Calculated properties

r2SCAN+D4 gives RaSiN₂ [Cmce] a net magnetization of 0.0 μB/atom.
DFT (r2SCAN) predicts that ScTiNb₂C₃N [P4/nmm] has a bulk modulus of 272 GPa.
hybrid DFT (HSE06) predicts that Li₂CaMo₆Se₈ [P1] has a calculated E_gap of 1.9 eV.
a calculation of effective masses (r2SCAN on HSE06's structure, without spin-orbit coupling) predicts that Pb₂SnO₄ [P4₂/mbc] has an energy separation to the next band at the valence band maximum of 0.00 eV.
DFT (r2SCAN) predicts that a neutral vacancy on the N sublattice in AlTaN₂ [P6₃/mmc] (N-rich conditions) has an E_form of 5.1 eV.
DFT (r2SCAN) predicts that TlRh₂O₄ [Pnma] has a net magnetization of 0.0 μB/atom.
DFT (r2SCAN) predicts that MnRh2Ga2Al2 [R-3m] has an elastic shear modulus of 70 GPa and a Young's modulus (Y) of 182 GPa.
DFT (r2SCAN) predicts that Ca₄LaIr₂ICl [I4/mcm] has a calculated E_gap of 0.0 eV.
DFT (r2SCAN) predicts that Sc₃O [P6₃22] has a net magnetization of 0.0 μB/atom.
G0W0 from r2SCAN (with r2SCAN's spin-orbit coupling added) predicts that Li₂PbO₃ [C2/c] has a calculated smallest direct gap from G0W0 with spin-orbit coupling of 2.76 eV and a calculated offset of the smallest direct gap above the band gap in G0W0 with SOC of 0.20 eV.
the study of a defect (r2SCAN+rVV10, against HSE06's band edges, with one trapped carrier's self-interaction removed) predicts that a Zn dopant on an Al site in Al₃SbBr₆ [P6₃] has a ΔH_f of the defect at E_F = E_VBM + E_g/2 in its most favorable growth limit of 0.10 eV.
hybrid DFT (HSE06) gives WHg₇As₇P₆ [R3] a calculated minimum vertical gap between the valence and conduction bands of 0.53 eV.
DFT (r2SCAN) gives NaYSiO₄ [Pnma] a crystal density of 3.69 g/cm³, an energy relative to competing phases of -30 meV/atom and a cohesive energy of 6.25 eV/atom.
DFT (r2SCAN) predicts that Zr₂NiAlSi₃Te₂ [C222₁] has a crystal density of 5.81 g/cm³, a cohesive energy of 4.95 eV/atom and a total DOS at the Fermi energy of 0.247 per eV per atom.
r2SCAN+rVV10 gives 3R-TaS₂ a calculated E_gap of 0.0 eV.
hybrid DFT (HSE06) gives Rb₂Mg₇Mo₁₂O₃₂ [R3̄m] a calculated E_gap of 0.0 eV.
r2SCAN+rVV10 gives SrNiCu [P3̄m1] a volume of 23 Å^3/atom.
DFT (r2SCAN) predicts that Mn₄PtB₄ [Immm] has a volume of 9 Å^3/atom.
hybrid DFT (HSE06) gives Nd₃Ge₂Si₄N₁₁ [P4bm] (remark: 4f levels left out) a calculated minimum vertical gap between the valence and conduction bands of 3.96 eV.
r2SCAN+rVV10 gives CuAlS₂ [Pna2₁] a formation energy of -1.0 eV/atom.
DFT (r2SCAN) gives a Sc₅Zr₂Ta₃Os₁₀(112̄0) slab [R3m] a specific surface energy of 2.8 J/m2.
r2SCAN+rVV10 gives CsY₃Te₄ [R3m] a formation energy of -1.6 eV/atom.
r2SCAN+rVV10 predicts that CsTh₂As₃ [P6̄m2] has a bulk modulus of 50 GPa.
r2SCAN+rVV10 gives GaGe2Te [P-3m1] a bulk modulus of 38 GPa.